Simulation summary

AlBNP (Pmm2); RPA@r²SCAN; formation enthalpy -0.4 eV atom⁻¹
mercury molybdenum oxide HgMoO4 (C2/c); r2SCAN meta-GGA; static relative permittivity 12
La-Pd-Sn compound LaPdSn (P-62m), +4.5% uniaxial strain along [11-20], other dimensions held; DFT-LDA; average DOS within approximately ±0.2 eV of the Fermi level 0.324 states/eV per atom
copper mercury gallium sulfide CuHg2GaS4 (I-4); HSE06 hybrid DFT; electron band mass 0.12 m_e
Mo2Si3C5 (R3m), -1.5% uniaxial strain along [0001], other dimensions held; DFT (PBEsol); average DOS within approximately ±0.2 eV of the Fermi level 0.336 states/eV per atom; E_strain 3.744 meV atom⁻¹; applied uniaxial stress (σ > 0 for tension) -7.243 GPa
H2GaBr5 (P1); MGGAC (remark: doubtful); m_h* (harmonic average over directions) 1.792 m_e
sodium barium zirconium oxide NaBaZr2O6 (P4/mmm); SevenNet-0 (machine-learned potential); softest optical mode frequency at q = 0 (negative if unstable) -62.67 cm^-1
BaPdO3 (P63mc); WC (remark: doubtful); m_h* (harmonic average over directions) 3.110 m_e
Cu2ZnSnS4 (I-42m), +2.25% uniaxial strain along [100]; DFT-LDA; softest optical mode frequency at q = 0 (negative if unstable) 73.01 cm^-1
Pt-Pd-Co compound PtPdCo4 (F-43m); HSE06 hybrid DFT (remark: doubtful: the run may have ended in a false, metastable or unconverged electronic or spin state); average DOS within approximately ±0.4 eV of the Fermi level 0.325 states/eV per atom; spin polarization near the Fermi level -27.63 %; largest normal-mode wavenumber at the simulation cell's Brillouin-zone center 431.1 cm^-1; maximum atom-resolved spin moment 2.182 Bohr magnetons
C2BrNO (P-1), at 4.5 GPa; SG4; calculated direct band gap 2.369 eV
Mg-Rh-Cu-Ga compound MgRhCuGa (F-43m); BEEF-vdW; calculated energy band gap 0.0 eV
RaMgPH (P3m1), -0.5% biaxial strain in the (0001) plane; HSE06 hybrid DFT; atomic volume 22 Å³ per atom
MgCdO2 (R3m), +3.6% biaxial strain in the (0001) plane, other dimensions held; DFT-LDA; calculated energy band gap 0.7 eV
TaNb3AsBi3 (Pmm2), +1.2% uniaxial strain along [010]; optB86b-vdW; average DOS within approximately ±0.2 eV of the Fermi level 0.304 states/eV per atom
lithium molybdenum bromide Li2MoBr6 (R-3); r²SCAN+rVV10; average DOS within approximately ±0.2 eV of the Fermi level 0.444 states/eV per atom; spin polarization near the Fermi level 100 %; maximum atom-resolved spin moment 1.719 Bohr magnetons
Na2BaSiS4 (I-42m); HSE06 hybrid DFT; calculated direct band gap 3.974 eV
Ba-Zn-Cu compound BaZnCu (P-6m2); r²SCAN+D3(BJ)-ATM; atomic volume 26 Å³ per atom
Al2Ga2SbAs3 (Pmm2); r2SCAN meta-GGA; atomic volume 24 Å³ per atom
In3Ga2P5 (I-4m2); PET-OMAD-S (machine-learned potential) (remark: without LO-TO splitting); top zone-centre optical mode 348 cm^-1
SrPbMg2O2S2 (P3m1); mBEEF (remark: doubtful); m_h* (harmonic average over directions) 4.441 m_e
AlGa5Te6 (Cm); HSE06+D3(BJ); calculated energy band gap 1.6 eV
barium calcium palladium oxide BaCaPd2O6 (Amm2); DD-PBE0; calculated energy band gap 1.5 eV
Pt-Ni compound Pt7Ni2 (P-31m), at 7.5 GPa; r²SCAN+rVV10; atomic volume 14 Å³ per atom